Computed values

When Co<sub>5</sub>Pt<sub>13</sub>Sn<sub>2</sub> (space group Cmmm) is calculated with PBE, the maximum on-site magnetic moment is 2.17 Bohr magnetons, the magnetization is 0.27 T, the absolute value of the spin polarization at E<sub>F</sub> is 15 % and the energetic preference for ferromagnetism over the lowest-lying alternative ordering is -7 meV per magnetic atom. We ran r2SCAN+U on F<sub>2</sub>Li<sub>3</sub>NiO<sub>2</sub> (space group I4/mmm) (remark: the magnetic order is undecided) and found that its maximum on-site magnetic moment is 1.35 Bohr magnetons, its magnetization is 0.18 T, its absolute value of the spin polarization at E<sub>F</sub> is 99 % and its energetic preference for ferromagnetism over the lowest-lying alternative ordering is 0.0 meV per magnetic atom. When Gd<sub>2</sub>LiMoO<sub>6</sub> (space group P-1) is calculated with r2SCAN, the maximum on-site magnetic moment is 6.84 Bohr magnetons, the magnetization is 0.00 T and the energetic preference for ferromagnetism over the lowest-lying alternative ordering is -4 meV per magnetic atom. We ran r2SCAN on Sr2AgSi2O7 (space group P-421m) and found that its maximum on-site magnetic moment is 0.40 Bohr magnetons, its magnetization is 0.00 T and its energetic preference for ferromagnetism over the lowest-lying alternative ordering is -10.7 meV per magnetic atom. When CaCrO<sub>4</sub>Y (space group Pc) is calculated with r2SCAN+U, the maximum on-site magnetic moment is 2.35 Bohr magnetons, the magnetization is 0.00 T and the energetic preference for ferromagnetism over the lowest-lying alternative ordering is -37 meV per magnetic atom. We ran r2SCAN+U on MnNaO<sub>6</sub>RuSr (space group P1) and found that its maximum on-site magnetic moment is 2.53 Bohr magnetons, its magnetization is 0.00 T, its absolute value of the spin polarization at E<sub>F</sub> is 0.0 % and its energetic preference for ferromagnetism over the lowest-lying alternative ordering is -103.1 meV per magnetic atom. We ran r2SCAN on CaCu<sub>2</sub>La<sub>2</sub>O<sub>6</sub> (space group I4/mmm) and found that its maximum on-site magnetic moment is 0.47 Bohr magnetons, its magnetization is 0.00 T and its energetic preference for ferromagnetism over the lowest-lying alternative ordering is -43 meV per magnetic atom. When B<sub>2</sub>FeIr<sub>5</sub>Sc<sub>2</sub> (space group P4/mbm) is calculated with r2SCAN, the maximum on-site magnetic moment is 3.40 Bohr magnetons, the magnetization is 0.40 T, the absolute value of the spin polarization at E<sub>F</sub> is 29 % and the energetic preference for ferromagnetism over the lowest-lying alternative ordering is 11 meV per magnetic atom.